When the gas-phase dissociation InBr3(NHMe2)⁺ (in loosely held pieces) → InBr2(NHMe2) + Br⁺ is calculated with ωB97M-V//ωB97X-D3(BJ) (remark: not checked against measurements), the reaction energy for dissociation at 0 K is 6.09 eV.
When the surface reaction NO(ads) → N(ads) + O(ads) on Si-terminated TaSi2(10-12) is calculated with harmonic transition-state theory on rev-vdW-DF2 (remark: this method missed its lab check on barriers; the surface itself rearranges), the log10 of the forward rate coefficient in s⁻¹ at 200 °C is 10.1, the log10 of the forward rate coefficient in s⁻¹ at 300 °C is 10.7, the log10 of the forward rate coefficient in s⁻¹ at 400 °C is 11.0 and the log10 of the backward rate constant in site⁻¹ s⁻¹ at 300 °C and unit coverages is -18.3.
We ran HSE06 at r2SCAN's lattice on Si on In's site next to interstitial H in bixbyite In2O3 (Ia-3) (charge +2, C1 symmetry) and found that its length of the defect's H-O bond is 0.979 angstrom, its H···O distance from the defect H atom to the nearest acceptor it points toward is 1.744 angstrom and its mean Si–O distance (defect Si to 4 O neighbours) is 1.684 angstrom.
When HCOO on Ru(0001) precovered with 1.3 ethylbenzene molecules per nm² (1.59 nm² cell, PhEt: ethylbenzene) is calculated with optB88-vdW//rev-vdW-DF2 (remark: the same calculation in rev-vdW-DF2 missed its lab check on clean surfaces; the clean surface's cell may differ in width), the change in adsorption energy relative to the clean surface (positive = weaker binding) is -0.12 eV.